First-principles data

crystal; symmetry; system; method; remark; result
bare buckled-dimer Si(100)-p(2×2) + Br (1.7 nm⁻²); -; recoil ejection of SiBr from the surface, kick along the outward normal to the group SiBr as a whole, which has 3 Si-Si bonds to the surface and whose Si lies 2.08 Å below the highest atom, 1.18 nm² cell at 0 K, one trajectory after a recoil of 16.93 eV; r2SCAN molecular dynamics; -; greatest atomic displacement in the substrate at the instant the recoiling SiBr escapes 0.52 Å
nitrogen on the oxygen site with added hydrogen near the interface of a-SiO2 on a-InGaZnO4; -; 6.5 Å into the amorphous InGaZnO4 from interface 1; HSE06; "one site in one model; the passivant doesn't stay bonded at the defect"; "total spin magnetic moment (q = +3) 1 Bohr magnetons; highest Hirshfeld atomic spin density, on N, q = +3 0.61 Bohr magnetons"
As2Se3; No. 12; substitutional Ca on the As site, on the 4i site with 6 Se neighbours at a mean 2.68 Å; r2SCAN+rVV10; -; "distance between Ca and its nearest neighbor Se in the -1 charge state 2.84 Å; Δr(Ca) from the lattice site, q = -1 0.21 Å"
OH⁻-mediated Si–Ge bond scission in the SiGe model cluster Si(OH)2F-GeH3 in water; -; 3 further explicit waters, etchant at 1 mol/L, associative path; PBE0-D3(BJ)/SMD//B3LYP-D4; this method missed its lab check; G(product complex) − G(separated reactants) at 25 °C -103.7 kJ/mol
HfSiO4; I41/amd; Ni on Hf's site, net spin 3 μB at charge +1 and 2 μB at charge 0; HISS; such values missed their lab check; "relaxation energy in charge state +1, from the equilibrium geometry of charge state 0 0.99 eV; HR factor, q = +1, starting at the q = 0 geometry 20; 1D effective phonon energy ħΩ, charge +1, +1/0 CCD 42 meV; relaxation energy in charge state 0, from the equilibrium geometry of charge state +1 1.04 eV; HR factor, q = 0, starting at the q = +1 geometry 21; 1D effective phonon energy ħΩ, charge 0, +1/0 CCD 42 meV"
bare (111) face of Cu2O; -; C atom (bonded to H, O and 2 C) of intact adsorbed iPrOH, coverage 0.81 per nm²; r2SCAN ΔSCF on r2SCAN+rVV10 geometries; "not checked against measurements; another termination may be more stable; the surface is metastable, as it has a lower form; includes a rearrangement of the slab"; initial-state part of the C 1s shift (relative to C bonded to H, O and 2 C in gaseous iPrOH) 1.62 eV
polar orthorhombic (Pca21) ZrO2 with Sc on 12.5% of the cation sites and compensating vacancies on 3.12% of the O sites; -; (111) film at 0% biaxial strain, one quasi-random Zr28Sc4O62 cell, uniform polarization reversal with oxygen crossing the cation planes, through Pbcm; GGA-PBEsol; "the same calculation in r2SCAN+rVV10 missed its lab check; the polar phase is strongly distorted; real films switch at far lower fields"; "homogeneous-switching coercive field from the path's steepest slope, forward 18.4 MV/cm; ideal coercive field from the steepest point of the switching energy profile, backward 16.9 MV/cm"
amorphous Ga2O3 (a-Ga2O3); -; "O atom (bonded to 3 Ga; 2.72 Å from the defect) at an O vacancy (charge 0; the missing O was bonded to 3 Ga; nearest metals Ga at 1.4 Å, Ga at 1.8 Å, Ga at 2.2 Å, Ga at 2.8 Å and Ga at 3.0 Å)"; r²SCAN; "such values missed their lab check; a learned potential made the glass"; "oxygen-17 quadrupolar coupling C_Q 5.04 MHz; EFG asymmetry parameter η 0.42"
bare monoclinic HfO2(-111); -; "band of the rock of CH3 bonded to Si (the highest in wavenumber of 3 such; 3 modes per cell) at the reacting site after the step SiMe3Cl → SiMe3* + Cl*, 1.3 nm² cell"; rev-vdW-DF2; "not checked against measurements; the product may have lower forms"; IR intensity per cell with the field normal to the surface 78 km/mol
CH3OH/Ru(0001) precovered with dmbd at a density of 1.3 nm⁻²; -; 1.59 nm² cell, dmbd: 2,3-dimethylbutadiene; r2SCAN+rVV10//rev-vdW-DF2; the same calculation in rev-vdW-DF2 missed its lab check on clean surfaces; adsorption energy (negative values indicate binding) -0.78 eV
amorphous InGaZnO_x (In/Ga/Zn molar ratio 1/3/2); -; "O atom (bonded to 1 In and 2 Ga; 3.14 Å from the defect) at an O vacancy holding one H (charge -1; as H on metal; the missing O was bonded to 2 Ga and 1 Zn; nearest metals Ga at 1.5 Å, Ga at 1.6 Å, Zn at 2.0 Å, Ga at 3.5 Å and Zn at 3.5 Å)"; r²SCAN; "such values missed their lab check; a learned potential made the glass; metals trap two of the electrons, and in HSE06 such forms are almost never as stable as charge +1"; "oxygen-17 quadrupolar coupling C_Q 4.92 MHz; EFG asymmetry parameter η 0.37"
clean Co(0001); -; "W atom (in Cl3OW; bonded to O and 3 Cl, and to 3 Co of the surface) of reacted WOCl4 (split into Cl3OW (on Co) and Cl (on Co)), coverage 1.19 per nm²"; RPBE ΔSCF on r2SCAN+rVV10 geometries; "its lab check passed, but had no case like this; its calibration, in a metal, may not carry over; other products may be lower; less sure for a transition metal in a compound"; W 4f7/2 core-level binding energy (CLBE, Fermi-level reference, aligned to one measured peak) 32.57 eV
orthorhombic Hf0.5Zr0.5O2(100) on amorphous SiO2; -; "added N atom (bonded to 1 Si at 1.63 Å, 1 Hf at 2.05 Å and 1 Zr at 2.06 Å; 0.3 Å into the orthorhombic Hf0.5Zr0.5O2 from the interface) at an O vacancy with added N (charge -1; 0.3 Å into the orthorhombic Hf0.5Zr0.5O2 from the interface) in a stack"; r2SCAN ΔSCF on HSE06 geometries; "atoms' shifts narrowly missed their lab check; one small model of the interface; the alloy is an ordered stand-in"; core-level N 1s binding energy (from the valence band maximum of orthorhombic Hf0.5Zr0.5O2, calibrated to one measured line) 393.13 eV
ordered AlSb0.75As0.25; No. 215; W interstitial defect, an ordered alloy; r2SCAN+rVV10; "the spin is unsure; a lower state may be missing"; "no. of unpaired e⁻ (charge +2) 2; no. of unpaired e⁻ (charge +1) 1; no. of unpaired e⁻ (charge 0) 0.0; μ_W in the PAW sphere at defect charge state q = +2 1.43 Bohr magnetons; μ_W in the PAW sphere at defect charge state q = +1 0.73 Bohr magnetons"
wurtzite AlN; P63mc; interstitial N, net spin 1 μB at charge -2 and 0 μB at charge -3; HISS; "one charge is never the lowest (negative U); such values missed their lab check"; "relaxation energy in charge state -2, from the equilibrium geometry of charge state -3 1.54 eV; HR factor, q = -2, starting at the q = -3 geometry 28; 1D effective phonon energy ħΩ, charge -2, -2/-3 CCD 52 meV; relaxation energy in charge state -3, from the equilibrium geometry of charge state -2 1.97 eV; HR factor, q = -3, starting at the q = -2 geometry 30; 1D effective phonon energy ħΩ, charge -3, -2/-3 CCD 64 meV"
gas-phase formation of NiClI and AlClI2 from NiCl2 and AlI3 via ligand exchange; -; -; ωB97X-D3(BJ); -; "bond length r(Ni–Cl) (reactant 1, reacting bond) 2.07 Å; Mayer bond order of the first reactant's reacting nickel–chlorine bond 1.15; Ni partial charge in the first reactant (Hirshfeld scheme) 0.41 e; bond distance d(Al–I) (reactant 2, reacting bond) 2.43 Å; Al–I Mayer bond order in the second reactant (reacting bond) 1.29; Hirshfeld charge of the aluminum atom in the second reactant 0.35 e"